compound	space group	system	theory	remark	top zone-centre optical mode [cm⁻¹]
lutetium indium tantalum oxide (LuInTa2O8)	Cm, No. 8	-	PBEsol	without LO-TO splitting	881
Pt2Mo-type VNi2	Immm, No. 71	-	PBEsol	without LO-TO splitting	279
Ni2CuAl4 intermetallic	I4/mmm, No. 139	-	PBEsol	without LO-TO splitting	389
MoN	P63/mmc	-2.4% biaxial strain in the (10-10) plane	PET-OMAD-S (machine-learned potential)	without LO-TO splitting	680
LaY2Cd intermetallic	P4/mmm, No. 123	-	PBEsol	without LO-TO splitting	133
RbZn2BO3Cl2	R32	-	PBEsol	without LO-TO splitting	1250
Cd4Zn2Se2Te3S	P1, No. 1	+1% (100) biaxial strain	r2SCAN	without LO-TO splitting	272
Ba2HfTiRh2P4	C222	-	PET-OMAD-S (machine-learned potential)	without LO-TO splitting	381
AlBN2	Pmn21	-	PBEsol	without LO-TO splitting	993
Fr2AuScBr2Cl4	I4/mmm, No. 139	-	r2SCAN	without LO-TO splitting	313
VWSe2Te2	P-6m2, No. 187	-	rVV10	without LO-TO splitting	295
chalcopyrite ZnGeSb2	I-42d	+3% biaxial strain in the (001) plane	PBEsol	without LO-TO splitting	216